Calculations on a (001)-oriented AgZnInTe₃ surface [I-42d, no. 122] with r2SCAN+rVV10 yield an E_surf of 0.46 J/m².
Calculations on a (150)-oriented WAlB MAB phase surface with r2SCAN yield an E_surf of 2.20 J/m².